r²SCAN+rVV10 run on a single Pt adatom on Rh(110) (remark: this method missed its lab check on metal adatoms; the slab's magnetism may be an artefact) finished: adatom adsorption energy E_ads (gas-phase atom as zero, negative if bound) = -5.959 eV
HSE06+D3(BJ)//r²SCAN+rVV10 run on single Ge adatom on the bare wurtzite ZnO(10-10) surface (remark: not checked against measurements; the adatom is metastable, as it's lower once it enters or rearranges the surface) finished: adatom adsorption energy E_ads (gas-phase atom as zero, negative if bound) = -2.630 eV
PBEsol run on single Ir adatom on the Os(0001) surface (remark: the same calculation in r2SCAN+rVV10 missed its lab check on metal adatoms) finished: adatom adsorption energy E_ads (gas-phase atom as zero, negative if bound) = -7.269 eV
rev-vdW-DF2 run on lone Ag ad-atom directly on MgO(100), with no layer in between (remark: the same calculation in r2SCAN+rVV10 missed its lab check on metal adatoms) finished: adatom adsorption energy E_ads (gas-phase atom as zero, negative if bound) = -0.570 eV
PBEsol run on isolated Al adatom on strained Cu(100) (in-plane εxx = εyy = −1.5%) (remark: the same calculation in r2SCAN+rVV10 missed its lab check on metal adatoms) finished: adatom adsorption energy E_ads (gas-phase atom as zero, negative if bound) = -3.805 eV
r²SCAN+rVV10 run on single Al adatom on clean α-Al2O3(0001) (remark: this method missed its lab check on metal adatoms) finished: adatom adsorption energy E_ads (gas-phase atom as zero, negative if bound) = -2.888 eV
PBEsol run on single Zr adatom on the Hf(0001) surface (remark: the same calculation in r2SCAN+rVV10 missed its lab check on metal adatoms) finished: adatom adsorption energy E_ads (gas-phase atom as zero, negative if bound) = -5.560 eV
PBEsol run on isolated W adatom on Pt(111) covered with 0.25 ML of N (remark: the same calculation in r2SCAN+rVV10 missed its lab check on metal adatoms; the adatom is metastable, as it's lower once it enters or rearranges the surface; the added element's arrangement is assumed) finished: adatom adsorption energy E_ads (gas-phase atom as zero, negative if bound) = -7.534 eV
HSE06+D3(BJ)//r²SCAN+rVV10 run on isolated Mo adatom on clean β-Si3N4(0001) (remark: the same calculation in r2SCAN+rVV10 missed its lab check on metal adatoms; the surface is metastable, as it has a lower form) finished: adatom adsorption energy E_ads (gas-phase atom as zero, negative if bound) = -5.384 eV
r²SCAN+rVV10 run on single Zn adatom on the Mo(211) surface (remark: this method missed its lab check on metal adatoms; the slab's magnetism may be an artefact) finished: adatom adsorption energy E_ads (gas-phase atom as zero, negative if bound) = -2.385 eV
RPBE run on Zr adatom on θ-TaN(0001) with 1 ML NH at the next N sites (remark: the same calculation in r2SCAN+rVV10 missed its lab check on metal adatoms; it has partly or wholly broken a bond of the surface; an idealized termination) finished: adatom adsorption energy E_ads (gas-phase atom as zero, negative if bound) = -6.806 eV
RPBE run on single O adatom on the Ag(100) surface (remark: not checked against measurements) finished: adatom adsorption energy E_ads (gas-phase atom as zero, negative if bound) = -3.347 eV
PBEsol run on a single Co adatom on Al(111) with Sn in a quarter of its top layer (remark: the same calculation in r2SCAN+rVV10 missed its lab check on metal adatoms; the adatom is metastable, as it's lower once it enters or rearranges the surface; functionals disagree on its spin; the added element's arrangement is assumed) finished: adatom adsorption energy E_ads (gas-phase atom as zero, negative if bound) = -4.764 eV
rev-vdW-DF2 run on isolated In adatom on an h-BN monolayer (remark: the same calculation in r2SCAN+rVV10 missed its lab check on metal adatoms) finished: adatom adsorption energy E_ads (gas-phase atom as zero, negative if bound) = -0.294 eV
r²SCAN+rVV10 run on lone Hf ad-atom directly on GaN(10-10), with no layer in between (remark: this method missed its lab check on metal adatoms; a lower site may have been missed; the adatom is metastable, as it's lower once it enters or rearranges the surface) finished: adatom adsorption energy E_ads (gas-phase atom as zero, negative if bound) = -5.800 eV
PBEsol run on a single Pt adatom on W(110) under 1.5% of biaxial tension (remark: the same calculation in r2SCAN+rVV10 missed its lab check on metal adatoms) finished: adatom adsorption energy E_ads (gas-phase atom as zero, negative if bound) = -7.195 eV
rev-vdW-DF2 run on In/1T-SnS2 monolayer (single adatom) (remark: the same calculation in r2SCAN+rVV10 missed its lab check on metal adatoms) finished: adatom adsorption energy E_ads (gas-phase atom as zero, negative if bound) = -2.546 eV
RPBE run on single Co atom adsorbed on a pseudomorphic W bilayer on Ta(110) (remark: the same calculation in r2SCAN+rVV10 missed its lab check on metal adatoms; the added element's arrangement is assumed) finished: adatom adsorption energy E_ads (gas-phase atom as zero, negative if bound) = -4.098 eV
HSE06+D3(BJ)//r²SCAN+rVV10 run on one Pb adatom on Si(111):F (one F on each surface Si) (remark: the same calculation in r2SCAN+rVV10 missed its lab check on metal adatoms; the adatom is metastable, as it's lower once it enters or rearranges the surface; an idealized termination) finished: adatom adsorption energy E_ads (gas-phase atom as zero, negative if bound) = -1.123 eV
RPBE run on isolated Ta adatom on strained Co(0001) (in-plane εxx = εyy = −1.5%) (remark: the same calculation in r2SCAN+rVV10 missed its lab check on metal adatoms) finished: adatom adsorption energy E_ads (gas-phase atom as zero, negative if bound) = -5.967 eV
RPBE run on single W adatom on Rh(1 ML, pseudomorphic)/Ir(111) (remark: the same calculation in r2SCAN+rVV10 missed its lab check on metal adatoms; the added element's arrangement is assumed) finished: adatom adsorption energy E_ads (gas-phase atom as zero, negative if bound) = -5.762 eV
RPBE run on single Ag adatom on the Nb(100) surface (remark: the same calculation in r2SCAN+rVV10 missed its lab check on metal adatoms) finished: adatom adsorption energy E_ads (gas-phase atom as zero, negative if bound) = -2.404 eV
PBEsol run on lone Ta atom adsorbed on Au(111) with both in-plane lattice constants expanded by 3% (remark: the same calculation in r2SCAN+rVV10 missed its lab check on metal adatoms; the adatom is metastable, as it's lower once it enters or rearranges the surface) finished: adatom adsorption energy E_ads (gas-phase atom as zero, negative if bound) = -5.397 eV
r²SCAN+rVV10 run on lone Pt ad-atom directly on TaC(100), with no layer in between (remark: this method missed its lab check on metal adatoms) finished: adatom adsorption energy E_ads (gas-phase atom as zero, negative if bound) = -5.071 eV
r²SCAN+rVV10 run on Cl/1T-PtSe2 monolayer (single adatom) (remark: not checked against measurements) finished: adatom adsorption energy E_ads (gas-phase atom as zero, negative if bound) = -1.285 eV
rev-vdW-DF2 run on lone Hf ad-atom directly on NiAl(110), with no layer in between (remark: the same calculation in r2SCAN+rVV10 missed its lab check on metal adatoms) finished: adatom adsorption energy E_ads (gas-phase atom as zero, negative if bound) = -4.965 eV
HSE06+D3(BJ)//r²SCAN+rVV10 run on Si/1T-ZrS2 monolayer (single adatom) (remark: not checked against measurements; the program warned about an electronic state; may depend on the cell and k-mesh) finished: adatom adsorption energy E_ads (gas-phase atom as zero, negative if bound) = -2.755 eV
RPBE run on a single Ga adatom on Ru(0001), with a full layer of H in fcc hollows (remark: the same calculation in r2SCAN+rVV10 missed its lab check on metal adatoms) finished: adatom adsorption energy E_ads (gas-phase atom as zero, negative if bound) = -2.027 eV
r²SCAN+rVV10 run on lone Cr ad-atom directly on InP(110), with no layer in between (remark: this method missed its lab check on metal adatoms; the adatom is metastable, as it's lower once it enters or rearranges the surface; it lies within the top layers, so is no ordinary adatom) finished: adatom adsorption energy E_ads (gas-phase atom as zero, negative if bound) = -2.269 eV
r²SCAN+rVV10 run on single Cu adatom on graphene under 1.5% of biaxial tension (remark: this method missed its lab check on metal adatoms) finished: adatom adsorption energy E_ads (gas-phase atom as zero, negative if bound) = -0.671 eV
PBEsol run on single Sn adatom on monolayer MoTe2 (remark: the same calculation in r2SCAN+rVV10 missed its lab check on metal adatoms; functionals disagree on its spin) finished: adatom adsorption energy E_ads (gas-phase atom as zero, negative if bound) = -1.275 eV
r²SCAN+rVV10 run on a single Nb adatom on bare β-Mo2N(001) (remark: this method missed its lab check on metal adatoms; the adatom is metastable, as it's lower once it enters or rearranges the surface; the slab's magnetism may be an artefact) finished: adatom adsorption energy E_ads (gas-phase atom as zero, negative if bound) = -5.088 eV